Computed values

With r2SCAN+rVV10, we obtain for Hf0.5Zr0.5O2 (polar orthorhombic, Pca2_1) co-doped with La on 3.12% and Ga on 3.12% of cation sites, with charge-compensating vacancies on 1.56% of the O sublattice (no applied stress, random alloy modelled by one Hf15Zr15LaGaO63 SQS, single-domain, axis convention: 1 the longest axis, 3 parallel to P on the fluorite-referenced branch) (remark: not checked against measurements) a piezoelectric stress coefficient e33 of -1.70 C m⁻², a piezoelectric stress coefficient e31 of -1.45 C m⁻², a piezoelectric stress coefficient e32 of -1.75 C m⁻², a piezoelectric stress coefficient e15 of -0.19 C m⁻² and a piezoelectric stress coefficient e24 of 0.53 C m⁻². Calculations on an adlayer of NO on Sc/Si-terminated ScSi(010) (axes c < a < b) (1.16 nm² cell) with harmonic free energies on RPBE//rev-vdW-DF2 (remark: not checked against measurements; rough, and ignores reactions; a lower bound, as no denser layer was counted) yield an equilibrium adsorbate coverage at 200 °C, p(NO) = 10 Pa of 8.6 per nm², an equilibrium adsorbate coverage at 300 °C, p(NO) = 10 Pa of 8.6 per nm² and an equilibrium adsorbate coverage at 400 °C, p(NO) = 10 Pa of 6.9 per nm². Calculations on the anatase phase of TiO2 ((001) film strained 50% of the way to the lattice of SrRuO3, space group I41/amd, the ideal anatase cell's axes a ≤ b, single domain at 0 K and fixed strain) with r2SCAN+rVV10 with PBEsol's Born charges and ε∞ (remark: this method missed its lab check) yield a mean zero-frequency dielectric permittivity ε(0) of 75.8, a static dielectric constant εs normal to the film plane of 26.8, a static dielectric constant along a of 100, a b-axis static dielectric constant of 100 and a static εr along c of 26.8. With a mean-field microkinetic model on rev-vdW-DF2 (worse than guessing on published processes), we obtain for molybdenum thermal ALD on Mo(110), metal precursor MoI4, co-reactant 1,3-C6H8 (1,3-cyclohexadiene) (doses: 10 Pa for 2 s then 100 Pa for 10 s, with 5 s purges, chd: 1,3-cyclohexadiene) (remark: this model missed its lab check; by-products leave only because the model's crowding weakens their binding; unlimited, CVD-like growth from an endless supply of gas) a net Mo loading per cycle at T = 300 °C of 2.1 atoms/nm². With rev-vdW-DF2, we obtain for a 5-layer stack of MoS2 in AbA CaC AbA BaB AbA stacking (registry given bottom first, anions in caps) (remark: not checked against measurements) an interlayer gap d between layers 1 and 2 from the bottom, measured between facing atomic planes of 3.018 Å, an interlayer gap d between layers 2 and 3 from the bottom, measured between facing atomic planes of 3.017 Å, an interlayer gap d between layers 3 and 4 from the bottom, measured between facing atomic planes of 3.040 Å and an interlayer gap d between layers 4 and 5 from the bottom, measured between facing atomic planes of 3.042 Å. With r2SCAN, we obtain for substitutional Ir on the Ta site in amorphous Ru50Ta50 (site-averaged) (remark: not checked against measurements; a learned potential made the glass; only 2 sites gave a value; sites were chosen for an easy hop of the host's atom) an Em into a neighbouring V_Ta of 1.71 eV. Calculations on an O atom (bonded to 2 In and 1 Zn; to 2 In, 1 Ga and 1 Zn without the defect; 2.17 Å from the defect) at interstitial H (charge +1; as a hydroxyl; nearest metals Zn at 2.5 Å, Zn at 2.5 Å, In at 2.8 Å, In at 2.8 Å and Ga at 2.9 Å) in low-density a-InGaZnO4 (ρ = 5.24 g/cm³) with HSE06 on r2SCAN geometries (remark: such values missed their lab check; a learned potential made the glass; includes a lasting rearrangement of the glass) yield an oxygen-17 quadrupolar coupling C_Q of 2.68 MHz. With B2GP-PLYP-D3(BJ)//ωB97X-D3(BJ), we obtain for the appearance of I⁺ from gaseous AlFI2 under electron impact (co-products: AlFI + 2 e⁻) (remark: not checked against measurements) a 0 K thermochemical threshold energy of 13.65 eV. Calculations on monoclinic (P21/c) Hf0.5Zr0.5O2 with Gd on 6.25% of the cation sites and compensating vacancies on 1.56% of the O sites (clamped to the polar phase's (001) plane at +2% biaxial strain, in its own lowest orientation, one quasi-random Hf15Zr15Gd2O63 cell) with PBEsol (remark: not checked against measurements) yield a minimum pseudocubic lattice parameter of 5.154 Å, an intermediate edge length of the pseudocubic cell of 5.165 Å and a longest pseudocubic lattice parameter of 5.364 Å. Calculations on Va_B in c-BN (charge -2, spin 1/2, about C3v symmetry, nucleus: N with 3 B at 1.52 Å, with the most spin) with HSE06 yield an isotropic ¹⁴N hfcc of 58.4 MHz, a dipolar hyperfine coupling T of ¹⁴N (A∥ = A_iso + 2T) of 36.1 MHz, a ¹⁴N nuclear quadrupole coupling constant of 2.64 MHz, an EFG asymmetry (Vxx − Vyy)/Vzz of 0.00, a spin density integrated over the atom's Voronoi cell of 0.676 electrons and a s contribution to the site's PAW-sphere spin magnetisation of 0.029 electrons. Calculations on a freestanding (001)-oriented monoclinic ZrO2 (P21/c) thin film with a thickness of 12 cation layers (without adsorbed species) with one-shot HSE06 on r2SCAN+rVV10 orbitals and geometries (remark: not checked against measurements; the k-mesh can miss a band edge) yield a mean IE of the two faces of 8.07 eV, an electron affinity χ (two-surface average) of 2.98 eV and a computed electronic band gap (counting any surface states) of 5.10 eV. With HISS, we obtain for an As dangling bond (backed by one Al, one Ga and one In) with added Cl near the interface of Al2O3 on As-terminated In0.5Ga0.5As(001) (0.8 Å from interface 2 on the In0.5Ga0.5As side, bottom As-terminated In0.5Ga0.5As(001) surface in contact with Al2O3) (remark: one site in one model; the site was built around H, so may be tight; a lower structure may be missing; the passivant doesn't stay bonded at the defect; the defect moves or rebonds away from this site; not checked against measurements) an E_bind of Cl (isolated-atom reference, positive = stable against loss of the atom), same charge -1 with and without the atom of 2.74 eV. Calculations on the gas-phase dissociative ionization e⁻ + GaMe(OH) → GaMe + OH⁺ + 2 e⁻ with PBE0-D3(BJ)//ωB97X-D3(BJ) (remark: not checked against measurements) yield a 0 K thermochemical threshold energy of 15.84 eV. With ωB97X-D3(BJ), we obtain for gaseous B(NCO)3⁻ (doublet, anion of: tris(isocyanato)borane) a center-to-ligand B-N separation of 1.473 Å and a θ(N–B–N) of 116 deg. Measurements on LiCd (Fd-3m) find a = 6.7 Å (γ cF16). With r2SCAN, we obtain for NaTl-type LiCd a length of lattice vector a of 6.673 Å. With r2SCAN ΔSCF on r2SCAN+rVV10 geometries, we obtain for an N atom (bonded to 3 C and Al) of gaseous (ethyldimethylamine)trihydridoaluminium (AlH3(NEtMe2)) (isolated molecule) (remark: its lab check passed, but lacked some of these elements) a N 1s ionization potential (IP, relative to vacuum, aligned to one experimental line) of 406.32 eV, a N 1s CLS relative to N coordinated to 3 H in an isolated NH3 molecule of 0.80 eV, an initial-state N 1s chemical shift referenced to N bonded to 3 H atoms in the free NH3 molecule of 2.47 eV and an electronic relaxation part of the nitrogen 1s XPS shift, referenced to N attached to 3 H in NH3 vapour of -1.67 eV. With HSE06, we obtain for Ge on Si's site next to interstitial O in alpha-quartz SiO2 (space group P3221) (charge +1, spin 1/2, about C1 symmetry, nucleus: Si with 4 O at 1.60 to 1.63 Å, 4.71 Å from the atom with the most spin) a spin density integrated over the atom's Voronoi cell of 0.001 electrons. With r2SCAN ΔSCF, we obtain for an In atom (neighbours O at 2.02, 2.08 and 2.11 Å; H at 1.82 Å; nearest metal Ga at 2.96 Å; 1.82 Å from the defect) at an O vacancy holding one H (charge +1; as H on metal; the missing O was bonded to 2 In, 1 Ga and 1 Zn; nearest metals In at 2.1 Å, In at 2.2 Å, Ga at 2.2 Å, Zn at 2.6 Å and Zn at 3.6 Å) in amorphous In-Ga-Zn-O (In:Ga:Zn = 1:3:2) (remark: not checked against measurements; a learned potential made the glass; without the cell's charged background, about 0.2 eV higher per unit of positive charge) an In 3d chemical shift in binding energy, referenced to the average of all In sites in the defect-free film of 0.47 eV. With RPBE//rev-vdW-DF2, we obtain for CH3C on Hf/N-terminated HfN(100) (remark: the same calculation in rev-vdW-DF2 missed its lab check; the program warned about an electronic state) an E_f (vs. CH4(g), H2(g)) of 3.47 eV. With r2SCAN-D4//PBE0-D3(BJ), we obtain for the gas-phase reaction [Mg(vinyl)2]2 → 2 Mg(vinyl)2 (remark: not checked against measurements) a dissociation enthalpy (T = 298 K) of 151.3 kJ mol⁻¹. With rev-vdW-DF2, we obtain for the SiH3F* → SiH2F* + H* step on the Ni-terminated δ-Ni2Si(100) slab (axes b < a < c) (remark: this method missed its lab check; it probably has a faster way to split) an activation energy from the adsorbed reactant of 0.20 eV and an ETS − E(gas-phase reactant) of -1.60 eV. Calculations on gas-phase dissociative attachment (e + CF3CH=CF2 → H + CF3CCF2⁻) (parent molecule: 1,1,3,3,3-pentafluoropropene) with B2GP-PLYP-D3(BJ)//ωB97X-D3(BJ) (remark: not checked against measurements) yield a 0 K thermochemical threshold energy of 2.03 eV. Calculations on CH3C(CH2)N* decomposition to CH3CCH2* + N* on the N termination of ε-TaN(10-11) with harmonic transition-state theory on RPBE//rev-vdW-DF2 yield a log10 of the forward rate coefficient in s⁻¹ at 200 °C of -0.3, a log10 of the forward rate coefficient in s⁻¹ at 300 °C of 2.1, a log10 of the forward rate coefficient in s⁻¹ at 400 °C of 3.8 and a log10 of the reverse rate coefficient in s⁻¹ per surface site at 300 °C, for unit coverages of the reacting species of 0.0. With PBE0-D3(BJ)//ωB97X-D3(BJ), we obtain for gaseous GeClBr (name: bromochlorogermylene) a vertical ionization energy of 10.03 eV.